Computed values

- SrHgO2 (space group R-3m), +1.5% biaxial strain in the (0001) plane, other dimensions held: MACE-MPA-0 (machine-learned potential) energy relative to the unstrained cell 3.140 meV/atom, mean in-plane stress, positive in tension 1.530 GPa
- wurtzite CdS (space group P63mc), +1% biaxial strain in the (0001) plane: PBE energy relative to the unstrained cell 0.823 meV/atom, mean in-plane stress, positive in tension 0.878 GPa
- palladium (Pd), strained +3.38% in shear between [110] and [001]: GFN1-xTB (tight binding) energy relative to the unstrained cell 0.770 meV/atom, shear stress 0.712 GPa
- GaBP2 (space group P3m1), (0001) biaxial strain, ε∥ = +3%, ε⊥ = 0: PBEsol+D3 energy relative to the unstrained cell 21.64 meV/atom, mean in-plane stress, positive in tension 6.972 GPa
- B19 WIr, -0.75% isotropic strain within the (001) plane: PET-OMat-S (machine-learned potential) energy relative to the unstrained cell 3.446 meV/atom, mean in-plane stress, positive in tension -4.958 GPa
- BeTe (space group F-43m), -2% uniaxial strain along [111]: CHGNet 0.3.0 (machine-learned potential) energy relative to the unstrained cell 2.111 meV/atom, uniaxial stress, positive in tension -1.479 GPa
- antifluorite lithium oxide, strained +2.25% in shear between [001] and [110]: PBEsol energy relative to the unstrained cell 0.743 meV/atom, shear stress 1.319 GPa
- zinc-blende ZnS (space group F-43m), +1% isotropic strain within the (001) plane: PET-OMAD-S (machine-learned potential) energy relative to the unstrained cell 1.037 meV/atom, mean in-plane stress, positive in tension 0.871 GPa
- ordered Ge0.75Si0.25 (space group P3m1), (0001) biaxial strain, ε∥ = -4.5%, ε⊥ = 0: PET-OMat-S+D3(BJ) (machine-learned potential) energy relative to the unstrained cell 56.04 meV/atom, mean in-plane stress, positive in tension -9.892 GPa
- alpha-quartz silica, -1.2% isotropic strain within the (0001) plane: PET-OMAD-S (machine-learned potential) energy relative to the unstrained cell 0.954 meV/atom, mean in-plane stress, positive in tension -0.987 GPa
- alpha-GeTe (space group R3m), +1% biaxial strain in the (0001) plane: r2SCAN energy relative to the unstrained cell 1.522 meV/atom, mean in-plane stress, positive in tension 0.926 GPa
- lanthanum hexaboride (LaB6) (space group Pm-3m), (001) biaxial strain, ε∥ = -2.4%, ε⊥ = 0: PET-OMat-S (machine-learned potential) energy relative to the unstrained cell 18.49 meV/atom, mean in-plane stress, positive in tension -12.93 GPa
- copper (Cu), -2.25% isotropic strain within the (001) plane: LDA (remark: doubtful) energy relative to the unstrained cell 7.612 meV/atom
- Ga (space group Cmce), +1% uniaxial strain along [100], other dimensions held: r2SCAN (remark: doubtful) energy relative to the unstrained cell 0.685 meV/atom
- fluorite-type PtGa2 (space group Fm-3m), +2% isotropic strain within the (110) plane: LDA (remark: doubtful) energy relative to the unstrained cell 3.868 meV/atom
- ordered Sc0.5In0.5N (space group R-3m), +1.2% isotropic strain within the (10-10) plane: MACE-MPA-0 (machine-learned potential) energy relative to the unstrained cell 3.208 meV/atom, mean in-plane stress, positive in tension 3.416 GPa
- Nowotny–Juza lithium zinc nitride, +3% isotropic strain within the (111) plane: PET-OMAD-S+D3(BJ) (machine-learned potential) energy relative to the unstrained cell 13.24 meV/atom, mean in-plane stress, positive in tension 7.334 GPa
- cesium auride (CsAu) (space group Pm-3m), (110) biaxial strain, ε∥ = +2.4%, ε⊥ = 0: SevenNet-0+D3(BJ) (machine-learned potential) energy relative to the unstrained cell 4.431 meV/atom, mean in-plane stress, positive in tension 0.710 GPa
- 2H-germanium carbide, (0001) biaxial strain, ε∥ = +2%, ε⊥ = 0: PET-OMAD-S+D3(BJ) (machine-learned potential) energy relative to the unstrained cell 14.04 meV/atom, mean in-plane stress, positive in tension 9.229 GPa
- zinc-blende SiGe (space group F-43m), -1.6% biaxial strain in the (001) plane: PBE energy relative to the unstrained cell 5.269 meV/atom, mean in-plane stress, positive in tension -2.427 GPa
- beta1-Cu3Al (space group Fm-3m), +0.8% isotropic strain within the (001) plane: PET-OMat-S (machine-learned potential) energy relative to the unstrained cell 0.190 meV/atom, mean in-plane stress, positive in tension 0.348 GPa
- marcasite-type ruthenium diarsenide, -1.5% isotropic strain within the (100) plane: PBEsol energy relative to the unstrained cell 7.638 meV/atom, mean in-plane stress, positive in tension -4.925 GPa
- tungsten (W), -2% isotropic strain within the (111) plane: EAM (force field) energy relative to the unstrained cell 24.38 meV/atom, mean in-plane stress, positive in tension -14.79 GPa
- orthorhombic silicon disulfide (space group Ibam), -1.2% isotropic strain within the (100) plane: LDA energy relative to the unstrained cell 1.713 meV/atom, mean in-plane stress, positive in tension -1.031 GPa